Within PBEsol, Fe$_2$Co$_3$Ni$_3$ (P4mm, #99) (-3% biaxial strain in the (001) plane) is found to have a lattice parameter a of 3.382 Å, a lattice constant c of 7.216 Å, a calculated density of 9.344 g/cm^3, a nearest-neighbor distance averaged over all atoms of 2.392 Å, a distance from nickel to the closest atom in its first coordination shell of 2.392 Å and a d$_{max}$ from Ni to its first coordination shell of 2.485 Å. Within RPBE, GaB$_5$N$_3$As$_3$ (P$\bar{6}$m2, #187) is found to have an electron effective mass of 0.48 m_0.